With HSE06+SOC, we obtain for HfNi3 (space group R-3m) an intrinsic Seebeck coefficient at 300 K of -9 μV/K, an intrinsic Seebeck coefficient at 600 K of -5 μV/K and an intrinsic Seebeck coefficient at 900 K of 5 μV/K.
Calculations on CdCl2 (space group R-3m) with r2SCAN+rVV10 yield an E_hull of 0.0 meV/atom, an atomization energy per atom of 2.75 eV atom⁻¹ and a calculated density of 4.11 g cm⁻³. Experiment gives it a cohesive energy of 2.57 eV per atom (heats of formation) and a density of 4.047 g/cm³ (hexagonal, 298 K).
Calculations on VCaBaF6 (space group P-31c) with r2SCAN+U and HSE06 yield an electronic contribution to the dielectric constant of 2.07, a lattice contribution to the static dielectric constant of 5.85, an index of refraction of 1.44, a birefringence of 0.017, a sub-gap reflectivity R of 0.032 and an electronic contribution to the polarizability of 9.82 Å³ per formula unit.
With r2SCAN+SOC, we obtain for holes in Sc2C3N6 (space group R-3c) a Seebeck coefficient at 600 K and a carrier concentration of 1e+18 cm⁻³ of 836 μV/K, a Seebeck coefficient at 600 K and a carrier concentration of 1e+19 cm⁻³ of 638 μV/K, a Seebeck coefficient at 600 K and a carrier concentration of 1e+20 cm⁻³ of 439 μV/K and a Seebeck coefficient at 600 K and a carrier concentration of 1e+21 cm⁻³ of 240 μV/K.